At the r²SCAN level, Ba₃As₂P₄O₁₆ (space group C2/c) shows a me* (DOS) of 8.6 m₀, an effective DOS Nc (T = 300 K) of 6.3e+20 cm⁻³, an energy difference between the first and second conduction bands of 0.04 eV, a hole eff. mass of 15 m₀, a density-of-states mass md* for holes of 16 m₀ and an effective density of states in the valence band at 300 K of 1.5e+21 cm⁻³. At the r²SCAN level, SrPd₂Sb (space group R3̄m) shows a wavelength of the dip in reflectivity of 440 nm and a reflectivity at the dip of 25 %. At the r²SCAN level, Ti₄SiC₂Sb (space group P6̄m2) shows an unscreened Drude plasma frequency ħω_p of 4.83 eV, a minimum principal-axis bare plasma energy ħω_p,min of 3.41 eV, a first (lowest) plasmon energy of 17.07 eV, a solar energy absorption of an opaque layer of 44 %, a visible light transmission (VLT) through a 10 nm film of 26 % and a width of the hyperbolic region of 0.00 eV. According to r²SCAN+U, NiScF5 (space group C2/c) has a maximum integrated spin magnetization within an atomic sphere of 1.75 μB, an average spin splitting in the highest 1 eV of occupied states of 0.016 eV, a splitting between spin-up and spin-down bands averaged over the bottom 1 eV of empty states of 0.006 eV and an energy difference E_non-AM − EAM between the most stable non-altermagnetic and altermagnetic orders of 0.0 meV per magnetic atom. According to r²SCAN+rVV10, InZrTe₂ (space group P3̄m1) has an ωp of 3.64 eV, a root-mean-square Fermi velocity of 6.04 ×10⁵ m/s, a ρ·λ of 23.1 ×10⁻¹⁶ Ω m², an ωp,min of 2.84 eV, a max. plasma freq. of 3.98 eV and a product of bulk resistivity and mean free path (ρ0λ) along the optimal axis of 19.2 ×10⁻¹⁶ Ω m². According to r²SCAN, BiCuIO₆ (space group C2/c) has a heat of formation of -0.7 eV per atom. At the r²SCAN level, Zr₃Mn₂Ga₆ (space group Pmmn) shows a mean Bader charge on zirconium atoms of 1.34 e, a mean Bader charge on manganese atoms of 0.17 e and a mean Bader charge on gallium atoms of -0.72 e. At the r²SCAN+U level, NiMnO(BO₃) (space group Pc) shows an elastic stiffness constant C11 of 203 GPa, an elastic stiffness constant C12 of 106 GPa, an elastic stiffness constant C13 of 101 GPa, an elastic stiffness constant C22 of 373 GPa, an elastic stiffness constant C23 of 125 GPa and an elastic stiffness constant C33 of 299 GPa. According to r²SCAN+U, K₄SmNp₃O₁₂ (space group P1̄) has a valence band edge splitting ΔEv between spin channels of 1.02 eV and an E_CBM(opposite spin) − E_CBM of 0.09 eV. At the r²SCAN level, ScCoGa₃ (space group Pm3̄m) shows a G-modulus of 63.2 GPa, a Young's modulus of 158 GPa, a Poisson's ratio of 0.25, a density of 6.91 g/cc, a bulk modulus of elasticity of 107 GPa and a universal anisotropy of 0.45. At the HSE level, Na7PaS6 (space group R3) shows a computed minimum vertical gap between the valence and conduction bands of 3.37 eV, a computed fundamental gap including spin–orbit effects of 3.17 eV and a computed smallest same-k valence-to-conduction gap with SOC of 3.19 eV. According to r²SCAN+rVV10, BaSn₂Sb₂ (space group I4/mmm) has a mean Bader charge on barium atoms of 1.32 e, a mean Bader charge on tin atoms of 0.06 e and a mean Bader charge on antimony atoms of -0.72 e. At the r²SCAN level, Nb₁₂NiIn₃ (space group Pmmm) shows an orbital-resolved DOS at EF for Nb 4d (eV⁻¹ per Nb atom) of 1.21, an orbital-resolved DOS at EF for Ni 3d (eV⁻¹ per Ni atom) of 0.82, an orbital-resolved DOS at EF for In 5s (eV⁻¹ per In atom) of 0.033 and an orbital-resolved DOS at EF for In 5p (eV⁻¹ per In atom) of 0.29. At the r²SCAN+U level, CaPu(PO₄)₂ (space group C2/m) shows a computed minimum vertical gap between the valence and conduction bands of 1.57 eV and a computed fundamental gap including spin–orbit effects of 1.73 eV. According to r²SCAN, ZrTiCo (space group Imma) has an ωp of 3.20 eV, a root-mean-square Fermi velocity of 3.03 ×10⁵ m/s, a ρ·λ of 15.2 ×10⁻¹⁶ Ω m², an ωp,min of 3.12 eV, a max. plasma freq. of 3.34 eV and a product of bulk resistivity and mean free path (ρ0λ) along the optimal axis of 13.6 ×10⁻¹⁶ Ω m². At the r²SCAN level, K₂Ca₄USi₄O₁₆ (space group P1̄) shows a bulk/shear modulus ratio of 1.97, a longitudinal speed of sound of 5.96 km/s, a shear-wave speed cs of 3.28 km/s, a mean sound speed of 3.65 km/s, a Debye characteristic temperature of 446 K and a glass limit of κ_lat of 1.2 W m⁻¹ K⁻¹. According to r²SCAN, BaPtH₄ (space group Immm) has a heat of formation of -0.7 eV per atom. According to r²SCAN, Rh₅CuAl₆ (space group Immm) has a number of 4d electrons per rhodium atom in filled states of 8.5, an EF-referenced center of mass of the occupied Rh 4d partial DOS of -3.39 eV, a number of 3d electrons per copper atom in filled states of 9.7, an EF-referenced center of mass of the occupied Cu 3d partial DOS of -4.00 eV, a number of 3p electrons per aluminum atom in filled states of 2.1 and an EF-referenced center of mass of the occupied Al 3p partial DOS of -4.63 eV. According to r²SCAN, Zr₄C₃N (space group Pm3̄m) has a wavelength of the dip in reflectivity of 550 nm and a reflectivity at the dip of 34 %. At the r²SCAN level, Mg₆HgPb₂ (space group P6̄2m) shows a Mg–Hg nearest-neighbor distance of 2.80 Å and a Mg–Pb nearest-neighbor distance of 2.99 Å. According to r²SCAN, Sc₃Ir₄Al (space group Pmmm) has an unscreened Drude plasma frequency ħω_p of 2.15 eV, a minimum principal-axis bare plasma energy ħω_p,min of 1.51 eV, a first (lowest) plasmon energy of 15.23 eV, a plasmonic FOM (−Re ε/Im ε) at 633 nm of 0.22, a solar energy absorption of an opaque layer of 41 % and a visible light transmission (VLT) through a 10 nm film of 31 %. According to r²SCAN+rVV10, Ba₂CuAs₃ (space group Fmmm) has an ε2 at 0.5 eV excluding the intraband (Drude) term of 33, an ε2 at 0.75 eV excluding the intraband (Drude) term of 16, an ε2 at 1 eV excluding the intraband (Drude) term of 14, an ε2 at 1.25 eV excluding the intraband (Drude) term of 8.7, an ε2 at 1.5 eV excluding the intraband (Drude) term of 8.2 and an ε2 at 2 eV excluding the intraband (Drude) term of 11. According to r²SCAN, KIrTeO6 (space group Imma) has an energy separation to the next valence band of the same spin of 0.06 eV. At the r²SCAN with spin–orbit coupling level, Bi2ZnO4 (space group P42/mbc) shows a valence-band spin-splitting energy of 0.00 meV, a valence-band linear Rashba/Dresselhaus spin-splitting coefficient of 0.00 eV Å, a spin splitting of the conduction band of 0.00 meV and a spin-splitting strength α in the conduction band of 0.00 eV Å.